Simulation summary

According to r2SCAN, Sn substituting for Si at the (131) twin boundary in C54 TiSi2 (1.37 solute atoms per nm², with a the shortest axis and c the longest) has a closest Sn-Si approach of 2.66 Å, a closest Sn-Ti approach of 2.70 Å, a Bader charge on the tin solute of -0.16 e and a normal expansion relative to the clean grain boundary of 0.12 Å.